orthorhombic SrCuO2 by r2SCAN meta-GGA -> theoretical density 5.34 g/cc, formation energy ΔE_cp relative to the most competing phases -10 meV/atom, cohesive energy (E_coh) 4.78 eV/atom [measured: density 5.32 g/cm³ (single crystal, X-ray density)]
La-Cu-Sn compound La2Cu2Sn (space group Cmmm, No. 65), (111) slab by r2SCAN meta-GGA -> vacuum work function 3.39 eV
titanium tungsten carbide Ti4WC5 (space group R-3m, No. 166) by r2SCAN meta-GGA -> spectral width of the hyperbolic region 0.00 eV, chroma √(a*² + b*²) 4, L* value 70.8, a* (+ red, − green) -1, b* value -4, minimum plasma frequency over polarization directions 3.82 eV
Zr5Ge4 (space group P41212) by r2SCAN meta-GGA -> mean imaginary relative permittivity ε″ due to interband transitions in the 800–2500 nm range 30.9, mean absorption cross section per unit volume of a small sphere in water at wavelengths from 700 to 1350 nm 5.7 μm² per μm³, mean absorption cross section per unit volume of a small sphere in water at wavelengths from 400 to 700 nm 13.8 μm² per μm³